{"compound": "SiMe2(NMe2)2 adsorbed on α-quartz SiO2(0001) with 9.7 geminal silanols per nm²", "system": "not dissociated, surface concentration 0.70E14 cm-2", "method": "r2SCAN+rVV10", "remark": "this method missed its lab check", "adsorption energy (negative if bound) [eV]": -0.78}